{"compound": "wurtzite AlN", "space_group": "P6_3mc", "system": "(Zr_{Al} + N_{i}) complex, charge -2", "method": "r2SCAN", "Q_N (Bader, single atom at r = 3.0 Å from the defect centre) [e]": -2.35, "Q_Al (Bader, single atom at r = 3.0 Å from the defect centre) [e]": 2.42, "Q_Al (Bader, single atom at r = 3.3 Å from the defect centre) [e]": 2.40, "2-atom average of the N net atomic charge (Bader) at 3.4 Å from the defect center [e]": -2.39, "Q_Al (Bader, single atom at r = 3.5 Å from the defect centre) [e]": 2.39, "Q_Al (Bader, single atom at r = 4.7 Å from the defect centre) [e]": 2.39}
{"compound": "hexagonal GaN", "system": "(Sc_{Ga} + H_{i}) complex, charge -1", "method": "r2SCAN", "Q_N (Bader, single atom at r = 2.0 Å from the defect centre) [e]": -1.65, "2-atom average of the N net atomic charge (Bader) at 2.1 Å from the defect center [e]": -1.67, "2-atom average of the Ga net atomic charge (Bader) at 2.3 Å from the defect center [e]": 1.63, "2-atom average of the Ga net atomic charge (Bader) at 2.8 Å from the defect center [e]": 1.61, "3-atom average of the N net atomic charge (Bader) at 3.0 Å from the defect center [e]": -1.60, "Q_N (Bader, single atom at r = 3.1 Å from the defect centre) [e]": -1.68}
{"compound": "pristine surface of amorphous Al2O3", "system": "N atom (bonded to 3 H, and to Al of the surface) of intact adsorbed NH3, coverage 0.90 per nm²", "method": "r2SCAN on r2SCAN+rVV10 geometries", "remark": "one small patch, and a learned potential made the glass", "ground-state q_Bader(N) [e]": -1.34, "Bader charge on core-ionised N, counting the hole's positive charge [e]": -1.42, "Bader electrons gained by the adsorbate upon core-hole creation (overestimates the charge transfer)": 0.12}
{"compound": "β-Si3N4(0001) (6.0 NH2/nm², 6.0 NH/nm²)", "system": "surface N atom (bonded to 2 H and Si, and to Ni of the adsorbate; donating an H bond to N; level with the adsorbate-free surface's top heavy atom) beside the adsorbed product of the step Ni(CO)4 → Ni(CO)3* + CO, coverage 0.67 per nm²", "method": "r2SCAN on r2SCAN+rVV10 geometries", "remark": "the product may have lower forms", "ground-state q_Bader(N) [e]": -1.57, "Bader charge on core-ionised N, counting the hole's positive charge [e]": -1.44}
{"compound": "NH/TiN(111) (1 ML, bulk-continuation N sites)", "system": "N atom (in C6H18N3Zr; bonded to 2 C and Zr; accepting an H bond from N; one of 3 alike) of the adsorbed product of the step N-H* + Zr(NMe2)4 → N-Zr(NMe2)3* + HNMe2, coverage 1.08 per nm²", "method": "r2SCAN on r2SCAN+rVV10 geometries", "remark": "an idealized termination; the product may have lower forms", "ground-state q_Bader(N) [e]": -1.30, "difference between the highest and lowest initial-state N 1s shifts of like atoms [eV]": 0.08}
{"compound": "h-BN", "space_group": "P63/mmc", "system": "N on B's site next to O on N's site, at the measured lattice, charge -1", "method": "r2SCAN", "Q_N (Bader, single atom at r = 1.2 Å from the defect centre) [e]": -0.34, "2-atom average of the N net atomic charge (Bader) at 1.9 Å from the defect center [e]": -1.60, "2-atom average of the B net atomic charge (Bader) at 2.0 Å from the defect center [e]": 2.27, "2-atom average of the B net atomic charge (Bader) at 2.5 Å from the defect center [e]": 2.18, "Q_N (Bader, single atom at r = 2.5 Å from the defect centre) [e]": -2.22, "Q_N (Bader, single atom at r = 2.6 Å from the defect centre) [e]": -2.22}
{"compound": "Si0.5Ge0.5(100) slab with one Si-bound OH and one Ge-bound H per dimer, alternating between the two sides of the row", "system": "N atom (in C11H24N3Zr; bonded to 2 C and Zr; one of 2 alike) of reacted ZrCp(NMe2)3 (turned into C11H24N3Zr (with H from the slab, on O)), coverage 0.82 per nm²", "method": "r2SCAN on r2SCAN+rVV10 geometries", "remark": "one random arrangement of the alloy; other products may be lower", "ground-state q_Bader(N) [e]": -1.28, "Bader charge on core-ionised N, counting the hole's positive charge [e]": -1.21, "Bader electrons gained by the adsorbate upon core-hole creation (overestimates the charge transfer)": 0.12}